Hf2ZrIrN (No. 63), Ru incorporated on the Ir sublattice (Ru_Ir), 1 in 6 by r²SCAN+SOC → substitution energy E_sub 1.0 eV
kagome KV3Sb5, neutral vanadium monovacancy (v_V), 27-atom cell by DFT-HSE06 → density of states within about 0.4 eV of the Fermi energy 0.393 states/eV per atom
Fr2WF6 (No. 225), Sb incorporated on the W sublattice (Sb_W), 1 in 4 by M11-L → density of states within about 0.4 eV of the Fermi energy 0.460 states/eV per atom
CuC4N2H4Cl2, neutral Cl vacancy in a sheet, 26-atom cell by DFT-r2SCAN → net spin magnetic moment per cell 1 Bohr magnetons, largest on-site spin moment 0.355 Bohr magnetons
Sc3GaAl2N6 (Cm), O substituting for N (next to 3 Al and 1 Sc), 8.33% O by DFT-r2SCAN → lattice constant a 11.22 Å, lattice parameter b 3.365 Å, lattice parameter c 7.691 Å, average bond length at the dopant site (4 nearest neighbors) 2.045 Å, relative change in mean atomic volume -1.091 %
Zr2CuGe4(001) surface (No. 63), 3.8 Å film by DFT-PBEsol → specific surface energy 1.6 J/m²
VOF3, sheet by DFT-PBEsol → theoretical widest DOS gap near the Fermi level EF 3.499 eV, theoretical energy gap between occupied and unoccupied states 3.499 eV
NiO2F(110) surface (No. 20), 11.9 Å film by MS-PBEl → net magnetization 0.2 μ_B/atom
LaYGa2 (No. 123), Sn incorporated on the Ga sublattice (Sn_Ga), 1 in 16 by DFT-HSE06 → density of states within about 0.4 eV of the Fermi energy 0.387 states/eV per atom
Pd6Ge2Sb(10-10) surface (No. 189), 6.2 Å film by HSE03 → density of states within about 0.2 eV of the Fermi energy 0.264 states/eV per atom
AuGa2, thin film exposing the (111) face, about 10 Å thick, with Zn for the outermost Ga by DFT-PBEsol → density of states within about 0.2 eV of the Fermi energy 0.372 states/eV per atom
1T-TaS2 (No. 164), Se incorporated on the Ta sublattice (Se_Ta), 1 in 9 by DFT (LDA) (remark: doubtful: it includes the strain energy of another functional's geometry) → substitution energy E_sub 4.0 eV
HfTi2Cr2N5 (R3m), Zr substituting for Ti (site 1 of 2), 1 in 8 by DFT-PBEsol → density of states within about 0.4 eV of the Fermi energy 0.461 states/eV per atom, electron spin polarization in an energy window around EF 22.19 %, net spin magnetic moment per cell 18.94 Bohr magnetons, largest on-site spin moment 2.194 Bohr magnetons
YScAsTe (R3m), (11-20) surface, 10.0 Å film by DFT-PBEsol → specific surface energy 1.1 J/m²
wurtzite MnTe(11-20) surface (No. 186), 6.6 Å film by DFT-PBEsol (remark: not the ground state) → average nearest-neighbour interatomic distance 2.662 Å, z_max − z_min of the slab's atomic positions 4.748 Å, shortest interatomic distance d_min 2.644 Å
Cu4Zn8Sn (No. 12), neutral Sn on the Cu site (Sn_Cu), 26-atom cell, from the pure elements by MACE-MPA-0 (machine-learned potential) → formation energy E_f 1.4 eV
LaZn2GaGe(100) surface (No. 44), 8.5 Å film by PET-MAD-S 1.6 (machine-learned potential) → specific surface energy 1.0 J/m²
CsRbHOCl (Cm), (010) surface, 6.5 Å film by HSEsol → theoretical Eg 3.9 eV
SrTe3 (No. 113) by PBEsol+D3(BJ) (remark: doubtful: the gap is so narrow that the bands may be inverted) → hole conductivity effective mass (directional harmonic mean) 0.263 mₑ
KTiF2Cl2 (P4/mmm), neutral K interstitial, 24-atom cell, from the pure elements by DFT-r2SCAN (remark: doubtful: the cells may be in different spin or electronic states, so their differences needn't come from the stated change) → formation energy E_f -1.4 eV
SnGeTeS3 (P1) by PET-MAD-S 1.6+D3(BJ) (machine-learned potential) → E_f -0.4 eV/atom
Hf4TiSe10 (No. 164), neutral Se monovacancy (V_Se) (site 1 of 5), 45-atom cell by r²SCAN+D3(BJ) → mean outward displacement of first-shell atoms from the defect site 0.305 Å, largest displacement of a host atom 0.327 Å
AlCl3 (No. 148) by HSE03 → theoretical Eg 6.6 eV
TaMoB (Cmcm) by BEEF-vdW (remark: doubtful: it includes the strain energy of another functional's geometry) → E_f -0.6 eV/atom